{"formula": "Ba2Pt4CuGe3", "sg": "P-4m2", "xc": "DFT-PBEsol", "volume [Å³ per atom]": 20.0}
{"formula": "W5Mo", "sg": "C2/m", "case": "(100) in-plane biaxial strain of +3.6%", "xc": "EAM (force field)", "energy relative to the unstrained cell [meV/atom]": 66.17, "mean in-plane stress, positive in tension [GPa]": 17.50}
{"formula": "Zn3InAlSe6", "sg": "R3", "case": "+3% biaxial strain in the (0001) plane, other dimensions held", "xc": "DFT-PBEsol", "hole mass (harmonic mean over directions) [m_e]": 0.386, "median energy of the optical transitions [eV]": 4.799, "energy relative to the unstrained cell [meV/atom]": 12.18, "mean in-plane stress, positive in tension [GPa]": 2.610}
{"formula": "BP", "sg": "P63/mmc", "case": "+1.5% equibiaxial strain in (0001), other strain components zero", "xc": "DFT (LDA)", "hole mass (harmonic mean over directions) [m_e]": 0.335}